First-principles data

Cu(100) [Fm-3m] grown on BaHfN2(001) [P4/nmm], coincidence cell 2 by r2SCAN+rVV10 -> shortest distance across 3.14 Å, interface dipole 2.44 eV
Au(111) [Fm-3m] grown on Sm2O2Te(103) [I4/mmm] by r2SCAN+rVV10 -> shortest distance across 2.37 Å, interface dipole 1.43 eV
YZn(100) [Pm-3m] grown on CaO(100) [Fm-3m], coincidence cell 2 by r2SCAN+rVV10 -> shortest distance across 2.12 Å, interface dipole 2.40 eV
Nb(110) [Im-3m] grown on BaAgSb(10-10) [P63/mmc] by r2SCAN+rVV10 -> shortest distance across 2.81 Å, interface dipole 1.29 eV
HfRu(100) [Pm-3m] grown on Ag2BaSnS4(001) [I222] by r2SCAN+rVV10 -> shortest distance across 2.55 Å, interface dipole 0.166 eV
P63/mmc Ti2AlC(0001) on P63/mmc BN(0001) by r2SCAN+rVV10 -> shortest distance across 2.19 Å, interface dipole 1.81 eV
Co2MnSi(110) [Fm-3m] grown on Ba2MgWO6(110) [Fm-3m] by r2SCAN+rVV10 -> shortest distance across 1.75 Å, interface dipole 1.74 eV
TiC(100) [Fm-3m] grown on Ba3In2O6(001) [I4/mmm] by r2SCAN+rVV10 -> shortest distance across 1.97 Å, interface dipole 2.04 eV
Pm-3m PrCd(110) on Cc Cu2GeSe3(010) by r2SCAN+rVV10 -> shortest distance across 2.77 Å, interface dipole -1.34 eV
Ru(0001) [P63/mmc] grown on Ba2HfS4(001) [I4/mmm] by r2SCAN+rVV10 -> shortest distance across 2.34 Å, interface dipole 2.77 eV
RuAl(111) [Pm-3m] grown on BaF2(111) [Fm-3m] by r2SCAN+rVV10 -> shortest distance across 2.13 Å, interface dipole 1.91 eV
ScGe2(010) [Cmcm] grown on MgCN2(11-20) [R-3m], coincidence cell 3 by r2SCAN+rVV10 -> shortest distance across 2.39 Å, interface dipole 0.696 eV
W(110) [Im-3m] grown on SnO2(110) [P42/mnm] by r2SCAN+rVV10 -> shortest distance across 2.12 Å, interface dipole -1.07 eV
Al(100) [Fm-3m] grown on IrP3(100) [Im-3] by r2SCAN+rVV10 -> shortest distance across 2.36 Å, interface dipole -1.22 eV
Rh(110) [Fm-3m] grown on CuAlS2(101) [I-42d], coincidence cell 2 by r2SCAN+rVV10 -> shortest distance across 2.19 Å, interface dipole -0.866 eV
P6/mmm YSi2(11-20) on Fd-3m Ge(111) by r2SCAN+rVV10 -> shortest distance across 2.45 Å, interface dipole -1.16 eV
TiN(100) [Fm-3m] grown on Cs2O(0001) [R-3m] by r2SCAN+rVV10 -> shortest distance across 3.46 Å, interface dipole 1.17 eV
SrPd2(110) [Fd-3m] grown on HfSiO4(101) [I41/amd] by r2SCAN+rVV10 -> shortest distance across 2.43 Å, interface dipole 0.242 eV
V(111) [Im-3m] grown on WS2(0001) [P63/mmc] by r2SCAN+rVV10 -> shortest distance across 2.25 Å, interface dipole -0.759 eV
Ag(100) [Fm-3m] grown on AgCl(100) [Fm-3m] by r2SCAN+rVV10 -> shortest distance across 2.76 Å, interface dipole -0.536 eV
NbN(10-10) [P-6m2] grown on MgS(100) [Fm-3m] by r2SCAN+rVV10 -> shortest distance across 2.68 Å, interface dipole 0.287 eV
Cu2SnTe3(010) [Imm2] grown on YTaO4(010) [P2/c] by r2SCAN+rVV10 -> shortest distance across 2.77 Å, interface dipole -0.0142 eV
Ag(100) [Fm-3m] grown on Nb2Se9(001) [P-1] by r2SCAN+rVV10 -> shortest distance across 2.60 Å, interface dipole -1.12 eV
Cu2SnTe3(010) [Imm2] grown on Cu2CdGeTe4(110) [I-42m] by r2SCAN+rVV10 -> shortest distance across 2.50 Å, interface dipole -0.145 eV
TbN(100) [Fm-3m] grown on Cu3NbS4(100) [P-43m] by r2SCAN+rVV10 -> shortest distance across 1.86 Å
YSe(100) [Fm-3m] grown on CaCd2P2(10-11) [P-3m1] by r2SCAN+rVV10 -> shortest distance across 2.82 Å, interface dipole -0.132 eV
P4/nmm HfSiS(001) on Cmcm CaPtO3(110) by r2SCAN+rVV10 -> shortest distance across 1.94 Å, interface dipole -0.478 eV
HfN(100) [Fm-3m] grown on CuInO2(01-12) [R-3m] by r2SCAN+rVV10 -> shortest distance across 2.13 Å, interface dipole -1.53 eV
NbSe3(001) [P21/m] grown on ScF3(110) [Pm-3m] by r2SCAN+rVV10 -> shortest distance across 2.30 Å
SiO2(001) [I-42d] grown on Y2Ge2O7(001) [P43212] by r2SCAN+rVV10 -> shortest distance across 1.59 Å
Pt2Te3(0001) [R-3m] grown on Dy2O3(110) [Ia-3] by r2SCAN+rVV10 -> shortest distance across 2.94 Å, interface dipole 0.604 eV
Zr(0001) [P63/mmc] grown on Bi2Al4O9(100) [Pbam] by r2SCAN+rVV10 -> shortest distance across 2.09 Å, interface dipole 2.56 eV